Calculated properties

[transition-state theory on HSE06-D3(BJ)//r²SCAN+rVV10] amorphous Si3N4 with 4.3 NH2 and 4.3 NH per nm², reaction C3H4F3S* → C3H3F3 + S* + H* at a full inhibitor layer of CF3C2H4SH (bound by CF3C2H4SH + NH2* → C3H4SF3* + NH3; 3.4 per nm²), 1.16 nm² cell (remark: r2SCAN+rVV10 missed its lab check on layers' densities and losses; its edge-sharing tetrahedra may be unusually reactive; one patch of a glass that a learned potential made; the loss may only thin the layer; the slab has a lower form): common logarithm of the net per-site reaction rate in s⁻¹ at 150 °C, competition from other reactions ignored = -10.9, common logarithm of the net per-site reaction rate in s⁻¹ at 250 °C, competition from other reactions ignored = -6.4, common logarithm of the net per-site reaction rate in s⁻¹ at 350 °C, competition from other reactions ignored = -3.2, common logarithm of the net per-site reaction rate in s⁻¹ at 450 °C, competition from other reactions ignored = -1.0